{"compound": "Si_2Ge≡Ge• dangling bond with added F, near the SiO2/relaxed Si0.5Ge0.5(001) interface", "system": "1.4 Å into the Si0.5Ge0.5 from interface 1", "method": "HSE06", "remark": "one site in one model; shallow levels aren't counted; a lower structure may be missing", "stable charge across the gap of Si0.5Ge0.5 [e]": 0.00}